DFT results

MACE-MPA-0 (machine-learned potential) predicts that BaO2Pb in P4/mmm has a mean atomic volume of 20 A^3/atom.